First-principles data

alpha-cristobalite SiO$_2$ (101) with NH$_2$ sites at an areal density of 4.9 per nm², reaction N-H* + Si2Cl6 → N-Si(SiCl3)Cl2* + HCl (first ligand exchange; SiCl3 = trichlorosilyl), A = 1.63 nm² per surface cell
functional: rev-vdW-DF2//r2SCAN+rVV10
remark: r2SCAN+rVV10 missed its lab check on barriers; a higher saddle may lie on the way; the surface is metastable, as it has a lower form
transition-state energy relative to the adsorbed state: 0.36 eV
ΔE‡ measured from the infinitely separated reactants: -0.43 eV
activation energy of the reverse reaction starting from the adsorbed products: 0.19 eV
overall barrier height, largest energy difference between any state and a later, higher one, counting desorption: 0.65 eV

adsorbate-free Si(100) with p(2×2) dimer buckling, reaction AsH3 → AsH2* + H*, A = 1.18 nm² per cell
functional: rev-vdW-DF2//r2SCAN+rVV10
remark: r2SCAN+rVV10 missed its lab check on barriers; a lower path may exist
ΔE‡ (from the adsorbed state): 0.25 eV
transition-state level, with the zero of energy at the separated reactants: -0.60 eV

Si$_{0.5}$Ge$_{0.5}$(100)-(2×1) with the dangling bond of each dimer atom saturated by one H, reaction Ge-H* + Ge2H6 → Ge-GeH3* + GeH4, A = 1.22 nm² per cell
functional: HSE06-D3(BJ)//r2SCAN+rVV10
remark: r2SCAN+rVV10 missed its lab check on barriers; one random arrangement of the alloy
ΔE‡ (from the adsorbed state): 2.35 eV
transition-state level, with the zero of energy at the separated reactants: 1.79 eV

Si$_{28}$B$_6$P$_4$O$_{75}$ model of BPSG with three B and two P for every 14 Si, reaction Si-O + NH3 → Si-NH2 + H-O of one molecule with one Si-O bond, attack on Si bonded to 4 O, cleaving one typical 1.64 Å bond to O that bridges 2 Si at 128°
functional: r2SCAN+rVV10
remark: barely checked against measurements; the glass is a bond-switching model; other bonds change too; probably about 0.2 eV too low, to judge by coupled cluster on molecules; includes the molecule's move from another atom, where it may react more easily
energy barrier relative to the most stable pre-reaction complex at the bond: 2.66 eV

β-phase Si$_3$N$_4$ (0001) surface functionalized with NH$_2$ at 6.0 groups/nm² and NH at 6.0 groups/nm², etch step (*N)2(*NH)Si(OCH3) + HF(g) → (*N)2(*NH)SiF + CH3OH(g) (HF replacing OCH3), simulation cell of 1.50 nm²
functional: HSE06-D3(BJ)//r2SCAN+rVV10 with a CCSD(T) cluster correction
remark: r2SCAN+rVV10 missed its lab check on barriers
intrinsic activation barrier (referenced to the adsorbed reactants): 2.10 eV
transition-state energy minus the sum of the isolated reactant energies: 1.49 eV
reverse barrier height measured from the adsorbed product state: 2.31 eV

otherwise clean Ge(001)-2×1, strained by −3.0% in its plane, reaction H* + H* → H2(g) (recombinative desorption) at the two atoms of one dimer (Ge-H and Ge-H), 2.41 nm² cell
functional: HSE06-D3(BJ)//r2SCAN+rVV10
remark: r2SCAN+rVV10 missed its lab check on barriers; a higher saddle may lie on the way; other bonds change too; the surface rearranged as it relaxed
activation energy E$_a$: 1.97 eV
activation energy of the reverse reaction starting from the adsorbed products: 0.90 eV

AlN(10-10), with one NH2 on each top Al and one H on each top N, reaction N-H* + Sn(NMe2)4 → N-Sn(NMe2)3* + HNMe2 (first ligand exchange), 0.93 nm² cell
functional: r2SCAN+rVV10
remark: this method missed its lab check on barriers; a higher saddle may lie on the way; a lower path may exist; crowded by its periodic images
transition-state energy relative to the adsorbed state: 0.78 eV
ΔE‡ measured from the infinitely separated reactants: -0.09 eV
activation energy of the reverse reaction starting from the adsorbed products: 0.57 eV
overall barrier height, largest energy difference between any state and a later, higher one, counting desorption: 0.78 eV

Nb(110) with a terrace F density of 7.3 per nm², etch step *NbO + *F → NbOF(g) (the Nb is an adatom, and takes F from the terrace), surface area of 1.23 nm² per cell
functional: rev-vdW-DF2//r2SCAN+rVV10
remark: not checked against measurements; its electronic state is in doubt
energy barrier: 0.34 eV